Simulation summary

When gaseous HfCl3(dmp) (name: trichloro(3-dimethylaminopropyl)hafnium) is calculated with G0W0@ωB97X-D3(BJ)//ωB97X-D3(BJ) (remark: not checked against measurements), the ionization energy of occupied level 13, counted from the highest, degenerate levels grouped is 14.2 eV, the ionization energy of occupied level 14, counted from the highest, degenerate levels grouped is 15.0 eV, the ionization energy of occupied level 15, counted from the highest, degenerate levels grouped is 15.8 eV, the ionization energy of occupied level 16, counted from the highest, degenerate levels grouped is 16.4 eV, the ionization energy of occupied level 17, counted from the highest, degenerate levels grouped is 17.4 eV and the ionization energy of occupied level 18, counted from the highest, degenerate levels grouped is 19.4 eV.

We ran G0W0@ωB97X-D3(BJ)//ωB97X-D3(BJ) on gaseous WF4Cl (name: chlorotetrafluorotungsten) (remark: not checked against measurements) and found that its ionization energy of occupied level 13, counted from the highest, degenerate levels grouped is 16.8 eV, its ionization energy of occupied level 14, counted from the highest, degenerate levels grouped is 17.0 eV, its ionization energy of occupied level 15, counted from the highest, degenerate levels grouped is 17.3 eV, its ionization energy of occupied level 16, counted from the highest, degenerate levels grouped is 17.5 eV, its ionization energy of occupied level 17, counted from the highest, degenerate levels grouped is 17.9 eV and its ionization energy of occupied level 18, counted from the highest, degenerate levels grouped is 18.0 eV.

We ran G0W0@ωB97X-D3(BJ)//ωB97X-D3(BJ) on gaseous La(NHMe)3 (name: tris(methylamido)lanthanum) (remark: not checked against measurements) and found that its ionization energy of occupied level 13, counted from the highest, degenerate levels grouped is 26.4 eV.

When gaseous CH3CF2 (name: 1,1-difluoroethyl radical) is calculated with G0W0@ωB97X-D3(BJ)//ωB97X-D3(BJ) (remark: not checked against measurements), the ionization energy of occupied level 13, counted from the highest, degenerate levels grouped is 19.4 eV, the ionization energy of occupied level 14, counted from the highest, degenerate levels grouped is 21.8 eV, the ionization energy of occupied level 15, counted from the highest, degenerate levels grouped is 25.3 eV, the ionization energy of occupied level 16, counted from the highest, degenerate levels grouped is 38.0 eV and the ionization energy of occupied level 17, counted from the highest, degenerate levels grouped is 39.5 eV.